Simulation summary

Y2Si2O7 (P21/m), +1% biaxial strain in the (001) plane by PET-OMat-S+D3(BJ) (machine-learned potential) → energy relative to the unstrained cell 1.790 meV/atom, mean in-plane stress, positive in tension 2.184 GPa
Na₂TlNbO₄ (I-42m), -1% isotropic strain within the (110) plane by MACE-MPA-0+D3(BJ) (machine-learned potential) → energy relative to the unstrained cell 0.341 meV/atom, mean in-plane stress, positive in tension -0.327 GPa